splitting of CH₃NH* into co-products CH₃* and NH* on the (111) face of rhodium
functional: RPBE//rev-vdW-DF2
forward activation barrier from the adsorbed reactant: 1.55 eV

O–P bond cleavage in adsorbed PO on Ru(0001), leaving O* and P*
functional: optB88-vdW//rev-vdW-DF2
remark: the same calculation in rev-vdW-DF2 missed its lab check
forward activation barrier from the adsorbed reactant: 0.77 eV

the reaction CH3N(C)CH2* → CH3NC* + CH2* on Ir(111)
functional: optB88-vdW//rev-vdW-DF2
remark: the same calculation in rev-vdW-DF2 missed its lab check; the barrier may be too low, as DFT didn't follow the whole path
forward activation barrier from the adsorbed reactant: 0.78 eV

splitting of CHCCC* into co-products CHC* and C2* on the (110) face of molybdenum
functional: rev-vdW-DF2
remark: this method missed its lab check
forward activation barrier from the adsorbed reactant: 0.56 eV